cubic CdTe, vacancy-vacancy pair (Va(Te)–Va(Cd)), charge 0, atom: Cd with 4 Te at 2.79 to 2.87 Å, 4.5 Å from the defect by HSE06 ΔSCF on r2SCAN geometries (remark: such values missed their lab check, which had only other elements) => core-level Cd 3d binding-energy shift (relative to the perfect crystal) -0.26 eV